DFT results

ferroelectric orthorhombic HfO₂, zirconium-vacancy pair (Zr_Hf–V_Hf)
functional: DFT-HSE06
remark: Zr_Hf–v_Hf(0) has rearranged away from the named sites; the host may rearrange around Zr_Hf–v_Hf(0); Zr_Hf–v_Hf can rearrange into a lower defect; shallow levels aren't counted
maximum stable charge: 0 e

wurtzite AlN (P6₃mc, #186), boron-scandium pair (B_Al–Sc_Al)
functional: DFT-HSE06
remark: shallow levels aren't counted
maximum stable charge: 1 e
most negative stable charge state: -1 e

4H-SiC (P6₃mc, #186), substitutional vanadium impurity at the silicon site next to a carbon vacancy
functional: DFT-HSE06
remark: shallow levels aren't counted
maximum stable charge: 2 e
most negative stable charge state: -2 e

wurtzite GaN (P63mc), As on N's site next to interstitial Li
functional: DFT-HSE06
remark: shallow levels aren't counted
maximum stable charge: 2 e
most negative stable charge state: 1 e

HfZrO₄ (Pc, #7), aluminum-lanthanum pair (Al_Hf–La_Zr), ordered arrangement of the alloy atoms
functional: DFT-HSE06
remark: the host may rearrange around Al_Hf–La_Zr(+1); a lower state of Al_Hf–La_Zr(+1) may be missing; Al_Hf–La_Zr can rearrange into a lower defect; shallow levels aren't counted
maximum stable charge: 1 e

diamond cubic Si (Fd3̄m, #227), gallium–vacancy pair (Ga_Si–V_Si)
functional: DFT-HSE06
remark: shallow levels aren't counted
maximum stable charge: 1 e
most negative stable charge state: -1 e

HfSiO₄ (I4₁/amd, #141), boron-boron pair (B_Si–B_Si)
functional: DFT-HSE06
remark: the host may rearrange around B_Si–B_Si(+1); a lower state of B_Si–B_Si(+1) may be missing; shallow levels aren't counted
maximum stable charge: 1 e

h-BN (P63/mmc), Al on B's site next to a vacancy of B
functional: DFT-HSE06
remark: Al_B–v_B(0) has rearranged away from the named sites; shallow levels aren't counted
maximum stable charge: 0 e

zincblende SiGe (F4̄3m, #216), vacancy-oxygen pair (V_Ge–Oᵢ), ordered arrangement of the alloy atoms
functional: DFT-HSE06
remark: v_Ge–O_i can rearrange into a lower defect; shallow levels aren't counted
maximum stable charge: 0 e

Si₂N₂O (Cmc2₁, #36), aluminum-oxygen pair (Al_Si–O_N)
functional: DFT-HSE06
remark: shallow levels aren't counted
maximum stable charge: 1 e

diamond-cubic Ge (Fd-3m), Bi on Ge's site next to a vacancy of Ge
functional: DFT-HSE06
remark: shallow levels aren't counted
maximum stable charge: 0 e
most negative stable charge state: -3 e

C (Fd3̄m, #227), boron-carbon pair (B_C–Cᵢ)
functional: DFT-HSE06
remark: shallow levels aren't counted
maximum stable charge: 1 e
most negative stable charge state: -2 e

monoclinic ZrO₂ (P2₁/c, #14), fluorine-hydrogen pair (F_O–Hᵢ)
functional: DFT-HSE06
remark: shallow levels aren't counted
maximum stable charge: 2 e
most negative stable charge state: 0 e

alpha-quartz SiO₂ (P3₂21, #154), magnesium-hydrogen pair (Mg_Si–Hᵢ)
functional: DFT-HSE06
remark: the host may rearrange around Mg_Si–H_i(+2); shallow levels aren't counted
maximum stable charge: 2 e

ZrSiO4 (I41/amd), La on Zr's site next to a vacancy of O
functional: DFT-HSE06
remark: shallow levels aren't counted
maximum stable charge: 2 e
most negative stable charge state: -2 e

2H-WS₂ (P6₃/mmc, #194), nitrogen-oxygen pair (N_S–O_S)
functional: DFT-HSE06
remark: N_S–O_S(0) has its parts in two layers; shallow levels aren't counted
maximum stable charge: 0 e